According to r2SCAN, 193Ir Mössbauer spectroscopy of Ca$_{2}$Ir$_{3}$Ge (R$\bar{3}$m) has an Ir quadrupole splitting of -3.53 mm/s, an EFG V$_{zz}$ (Ir) of -22.8 ×10²¹ V/m² and an EFG asymmetry (Ir) of 0.12.
According to r2SCAN, the 193Ir Mössbauer spectrum of FeRh4IrPt2 (P2/m) has an Ir quadrupole splitting of 1.16 mm/s, an EFG V$_{zz}$ (Ir) of 7.50 ×10²¹ V/m² and an EFG asymmetry (Ir) of 0.11.
According to r2SCAN, 193Ir Mössbauer spectroscopy of YRh$_{2}$Ir$_{3}$ (P6/mmm) has an Ir quadrupole splitting of -1.61 mm/s, an EFG V$_{zz}$ (Ir) of -10.0 ×10²¹ V/m² and an EFG asymmetry (Ir) of 0.49.
At the r2SCAN level, 197Au Mössbauer spectroscopy of PdAg$_{2}$Au (I4/mmm) shows an Au quadrupole splitting of 0.82 mm/s, an EFG V$_{zz}$ (Au) of 7.75 ×10²¹ V/m² and an EFG asymmetry (Au) of 0.00.
According to r2SCAN, 193Ir Mössbauer spectroscopy of LiMgIrCl$_{6}$ (P$\bar{3}$1c) has an Ir quadrupole splitting of -0.08 mm/s, an EFG V$_{zz}$ (Ir) of -0.55 ×10²¹ V/m² and an EFG asymmetry (Ir) of 0.00.
At the r2SCAN level, 193Ir Mössbauer spectroscopy of RhIrPt$_{2}$ (Pmm2) shows an Ir quadrupole splitting of 0.37 mm/s, an EFG V$_{zz}$ (Ir) of 2.40 ×10²¹ V/m² and an EFG asymmetry (Ir) of 0.07.
At the r2SCAN level, 197Au Mössbauer spectroscopy of La$_{2}$Rh$_{3}$AuAs$_{4}$ (P$\bar{4}$m2) shows an Au quadrupole splitting of -0.31 mm/s, an EFG V$_{zz}$ (Au) of -2.91 ×10²¹ V/m² and an EFG asymmetry (Au) of 0.00.
According to r2SCAN, 193Ir Mössbauer spectroscopy of ScRhIr$_{6}$ (Fm$\bar{3}$m) has an Ir quadrupole splitting of 1.10 mm/s, an EFG V$_{zz}$ (Ir) of 6.26 ×10²¹ V/m² and an EFG asymmetry (Ir) of 0.95.